* CaLa2AgAu5 [Amm2]: DFT-HSE06 density of states N(E) averaged over approximately EF ± 0.4 eV 0.516 states/eV per atom, mixing energy relative to CaLa2Ag6 and CaLa2Au6 in the P6/mmm structure -13.00 meV atom⁻¹
* hafnium aluminum gallium nitride Hf4AlGaN2 [P2/m]: SCAN+rVV10 density of states N(E) averaged over approximately EF ± 0.4 eV 0.321 states/eV per atom
* Co2NiAl5 [R-3m]: MS1 density of states N(E) averaged over approximately EF ± 0.4 eV 0.493 states/eV per atom, spin polarization near the Fermi level -31.32 %, largest single-site spin moment (m_max) 1.685 μB
* AsS2Sn6Te3 [C2/m], titanium dopant on a tin site (site 1 of 2), substituted fraction x = 1/18: DFT-PBEsol (remark: doubtful) density of states N(E) averaged over approximately EF ± 0.4 eV 0.212 states/eV per atom